Computed values

crystal  space group  system  theory  remark  result  experimental value
NbWMoSe₆  P3m1, trigonal  -  r²SCAN+rVV10  -  lattice constant a 3.359 Å; c lattice constant 19.40 Å; D_calc 7.417 g/cm³; ⟨dNN⟩ 2.552 Å  -
MnFe₅Co₂  I4/mmm, tetragonal  -  PBEsol  -  lattice constant a 5.606 Å; c lattice constant 5.561 Å; D_calc 8.589 g/cm³; ⟨dNN⟩ 2.421 Å  -
Pt₃TeSe₃S₂  Cm, monoclinic  -3% isotropic strain within the (010) plane  PBEsol  -  lattice constant a 11.61 Å; b-axis length 3.794 Å; c lattice constant 8.015 Å; D_calc 9.591 g/cm³; ⟨dNN⟩ 2.443 Å; shortest Pt–neighbor distance in the first coordination shell 2.373 Å  -
Nb₂V₂PdIn  Cmm2, orthorhombic  uniaxial strain ∥ [010]: -0.8%  r²SCAN  -  lattice constant a 3.378 Å; b-axis length 13.61 Å; c lattice constant 8.508 Å; D_calc 8.643 g/cm³; ⟨dNN⟩ 2.660 Å; shortest Pd–neighbor distance in the first coordination shell 2.677 Å  -
CuAgAl2Te4  P1  -  HSE06  -  lattice constant a 7.554 Å; b-axis length 7.553 Å; c lattice constant 8.737 Å; D_calc 5.205 g/cm³; ⟨dNN⟩ 2.600 Å; shortest Al–neighbor distance in the first coordination shell 2.519 Å  -
TaW₃Cu₂  Cmmm, orthorhombic  -  r²SCAN  -  lattice constant a 3.255 Å; b-axis length 4.274 Å; c lattice constant 12.87 Å; D_calc 15.94 g/cm³; ⟨dNN⟩ 2.645 Å  -
HfSn₃S₄Se₂Te₂  Cm, monoclinic  -2.4% isotropic strain within the (001) plane  r²SCAN+D3(BJ)  -  lattice constant a 12.33 Å; b-axis length 7.379 Å; c lattice constant 9.102 Å; D_calc 5.855 g/cm³; ⟨dNN⟩ 2.612 Å; shortest Sn–neighbor distance in the first coordination shell 2.589 Å  -
Cr₂Co₃Ir₃  Fmmm, orthorhombic  uniaxial strain ∥ [100]: +1.5%  PBEsol  doubtful  lattice constant a 7.248 Å; b-axis length 7.288 Å; c lattice constant 7.315 Å; D_calc 14.74 g/cm³; ⟨dNN⟩ 2.570 Å; shortest Cr–neighbor distance in the first coordination shell 2.570 Å  -
AgIn3As2Te2  P-4m2  -  r²SCAN  -  lattice constant a 4.412 Å; c lattice constant 12.81 Å; D_calc 5.709 g/cm³; ⟨dNN⟩ 2.703 Å  -
ordered Sn₀.₃Ge₀.₄Si₀.₃  Imm2, orthorhombic  -0.75% isotropic strain within the (001) plane  HSE06  -  lattice constant a 4.122 Å; b-axis length 4.122 Å; c lattice constant 29.56 Å; D_calc 4.834 g/cm³; ⟨dNN⟩ 2.518 Å; shortest Si–neighbor distance in the first coordination shell 2.452 Å  -
TiCr₂  Fd-3m, cubic  8 GPa  r²SCAN  -  lattice constant a 6.729 Å; D_calc 6.620 g/cm³; ⟨dNN⟩ 2.516 Å; shortest Ti–neighbor distance in the first coordination shell 2.790 Å; maximum first-shell bond length around titanium 2.914 Å; volume change -3.415 %  TiCr2 (C15, Fd-3m) at ambient pressure: a = 6.943 Å
ordered CdSe₀.₇₅Te₀.₂₅  Cm, monoclinic  -1.2% isotropic strain within the (100) plane  r²SCAN  -  lattice constant a 16.41 Å; b-axis length 4.368 Å; c lattice constant 7.544 Å; D_calc 5.628 g/cm³; ⟨dNN⟩ 2.671 Å; shortest Se–neighbor distance in the first coordination shell 2.648 Å  -
Ac₂O₃  P-3m1, trigonal  -2% isotropic strain within the (0001) plane  HSE06  -  lattice constant a 3.995 Å; c lattice constant 6.469 Å; D_calc 9.324 g/cm³; ⟨dNN⟩ 2.496 Å; shortest O–neighbor distance in the first coordination shell 2.419 Å; maximum first-shell bond length around oxygen 2.806 Å  unstrained Ac2O3 (hexagonal La2O3 type, P-3m1): a = 4.07, c = 6.29 Å (X-ray diffraction), density 9.19 g/cm³ (X-ray diffraction)
Zr₂MnCu  Immm, orthorhombic  -1.5% isotropic strain within the (001) plane  r²SCAN  -  lattice constant a 6.303 Å; b-axis length 6.350 Å; c lattice constant 13.10 Å; D_calc 7.624 g/cm³; ⟨dNN⟩ 2.744 Å; shortest Cu–neighbor distance in the first coordination shell 2.768 Å  -
In6N4PAs  P3m1  -  r²SCAN  -  lattice constant a 3.740 Å; c lattice constant 18.80 Å; D_calc 6.203 g/cm³; ⟨dNN⟩ 2.234 Å; shortest P–neighbor distance in the first coordination shell 2.440 Å; maximum first-shell bond length around phosphorus 2.571 Å  -
NpAu₂Sn₂  I4/mmm, tetragonal  -  PBEsol  not the ground state; doubtful  lattice constant a 4.448 Å; c lattice constant 11.55 Å  -
Cd₂SnPbPAs₃  P1, triclinic  +2% isotropic strain within the (001) plane  PBEsol  -  lattice constant a 6.190 Å; b-axis length 6.231 Å; c lattice constant 7.333 Å; D_calc 5.893 g/cm³; ⟨dNN⟩ 2.596 Å; shortest Sn–neighbor distance in the first coordination shell 2.545 Å  -
Al₈N₂P₄SbAs  Amm2, orthorhombic  uniaxial strain ∥ [001]: -1.5%  r²SCAN  -  lattice constant a 7.683 Å; b-axis length 7.506 Å; c lattice constant 10.21 Å; D_calc 3.182 g/cm³; ⟨dNN⟩ 2.162 Å; shortest P–neighbor distance in the first coordination shell 2.334 Å  -
ordered Cd₀.₂₅Hg₀.₇₅S₀.₅Te₀.₅  R3m, rhombohedral  uniaxial strain ∥ [1-100]: +2%  r²SCAN  -  lattice constant a 4.478 Å; c lattice constant 43.22 Å; D_calc 6.965 g/cm³; ⟨dNN⟩ 2.661 Å; shortest Hg–neighbor distance in the first coordination shell 2.551 Å; maximum first-shell bond length around mercury 2.846 Å  -
ordered RhPdSb₀.₅As₀.₅  P4mm, tetragonal  uniaxial strain ∥ [110]: -1%  r²SCAN  -  lattice constant a 3.931 Å; c lattice constant 6.411 Å; D_calc 10.31 g/cm³; ⟨dNN⟩ 2.475 Å; shortest Pd–neighbor distance in the first coordination shell 2.455 Å; maximum first-shell bond length around palladium 2.916 Å  -
Pt3Ni5  R3m  spins ferromagnetic  r²SCAN  -  lattice constant a 2.658 Å; c lattice constant 50.32 Å; D_calc 14.22 g/cm³; ⟨dNN⟩ 2.531 Å  -
ordered In₀.₅Al₀.₅P₀.₅As₀.₅  Cm, monoclinic  -  r²SCAN  -  lattice constant a 13.55 Å; b-axis length 4.087 Å; c lattice constant 7.083 Å; D_calc 4.259 g/cm³; ⟨dNN⟩ 2.437 Å; conventional unit-cell parameter β 99.98 deg  -
C₅H₁₀CdN₄O₄S₂  P2₁2₁2₁, orthorhombic  -  r²SCAN+D3(BJ)  -  lattice constant a 8.110 Å; b-axis length 9.478 Å; c lattice constant 14.64 Å; D_calc 2.164 g/cm³; ⟨dNN⟩ 1.207 Å; shortest C–neighbor distance in the first coordination shell 1.087 Å  -
infinite-layer SrCuO₂  -  uniaxial strain ∥ [001]: +0.75%  r²SCAN  -  lattice constant a 3.903 Å; c lattice constant 3.474 Å; D_calc 5.747 g/cm³; ⟨dNN⟩ 2.117 Å; shortest O–neighbor distance in the first coordination shell 1.951 Å; maximum first-shell bond length around oxygen 1.951 Å  SrCuO2 (P4/mmm): a = 3.925 Å (synthesised at high pressure and temperature); unstrained SrCuO2 (Cmcm): density 5.32 g/cm³ (single crystal, X-ray density)